Crystal	System	Method	Remark	Harmonic normal-mode frequency [1/cm]
amorphous SiO2 with a surface OH density of 4.1 nm⁻²	band of the bend of OH bonded to Hf and Si (one mode per cell) at the reacting site before the step O-H* + O-Hf(OH)3* → (O)2Hf(OH)2* + H2O (earlier: HfCl4 binds at O-H and loses Cl as HCl, then H2O replaces the grafted group's Cl with OH, releasing HCl (three times)), cell covering 1.5 square nanometres	PBEsol	such values missed their lab check in r2SCAN+rVV10; one small patch, and a learned potential made the glass	1142